First-principles data

Crystal; Space group; System; Theory; Average DOS within approximately ±0.4 eV of the Fermi level [states/eV per atom]
Ca3PtZn3; P-1; Hg-on-Zn substitution (9-fold site), 1 of 12 replaced; GGA-PBEsol; 0.600
InSb-IV; Cmcm; Zr-on-In substitution (site 2 of 2), 1 of 12 replaced; HSE; 0.330
V5B2P; I4/mcm; -; HSE12s; 0.234
Hf3Fe2In3; P31m; Sn-on-In substitution, 1 of 9 replaced; GGA-PBEsol; 0.762